Computed values

When BeO in P4_2/mnm, No. 136 is calculated with r2SCAN, the formation enthalpy is -2.96 eV/atom. In the lab, BeO (hexagonal, P63mc) shows a formation enthalpy of -610.9 kJ/mol, or -3.166 eV/atom (293 K).
We ran r2SCAN with HSE06 band edges on Ti on Ta's site in ferroelectric LiTaO3 in R3c and found that its number of unpaired spins in charge state +3 is 0.00, its number of unpaired spins in charge state +2 is 1, its number of unpaired spins in charge state +1 is 0.00, its number of unpaired spins in charge state -1 is 0.00 and its number of unpaired spins in charge state -2 is 1.
We ran HSE06 on the (0001) facet of O6SnSrTe in P312, No. 149 (terminated by half a plane of Sr over 3 O, from the bulk band edges) and found that its valence band maximum below the vacuum level is 5.97 eV.
When the (100) facet of MgP4 in P2_1/c, No. 14 (terminated by half a plane of Mg over P) is calculated with r2SCAN, the scalar surface stress ½ Tr f (positive if tensile) is -0.7 N/m.
When a neutral gallium vacancy in AlGaSb2 in P-4m2, No. 115 (Ga-rich growth conditions) is calculated with r2SCAN+rVV10, the unrelaxed defect formation energy is 3.07 eV and the change in net magnetisation is 0.8 μB.
We ran r2SCAN+rVV10 with HSE06 band edges on a gallium-on-copper antisite in chalcopyrite CuGaTe2 in I-42d, No. 122 (remark: further charges may be stable) and found that its (2+/0) thermodynamic transition level above the valence band edge is 0.69 eV and its (2+/0) thermodynamic transition level below the conduction band edge is 0.71 eV.
When S on Sb's site in alpha-AgSbS2 in C2/c is calculated with r2SCAN with HSE06 band edges, the (+/0) thermodynamic transition level above the valence band edge is 0.78 eV, the (+/0) thermodynamic transition level below the conduction band edge is 1.34 eV, the (0/-) thermodynamic transition level above the valence band edge is 0.85 eV and the (0/-) thermodynamic transition level below the conduction band edge is 1.27 eV.
We ran r2SCAN on a neutral silicon vacancy in FeSi-type RuSi (Si-rich growth conditions) and found that its formation energy E_f is 2.96 eV.
When a chlorine dopant on an oxygen site in alpha-MgO4S (8g site at (0.23, 0.46, 0.25), under growth conditions most favorable to the defect) is calculated with r2SCAN with HSE06 band edges, the energy of defect formation with the Fermi level at the gap centre is 2.78 eV.
We ran r2SCAN+rVV10 on the (201) facet of Bi3Sc4Te in Cmmm, No. 65 (terminated by Bi3Sc4Te over Bi3Sc4Te) and found that its scalar surface stress ½ Tr f (positive if tensile) is 1.5 N/m.
When the (112) facet of NiO4Se in Cmcm, No. 63 (terminated by O over O) is calculated with r2SCAN+U, the surface energy is 0.61 J/m².
We ran r2SCAN on the (001) facet of Au2F8Mg in P2_1/c, No. 14 (terminated by F over F and Au) and found that its perpendicular relaxation of the outermost fluorine atoms away from the slab's central plane is 0.16 Å.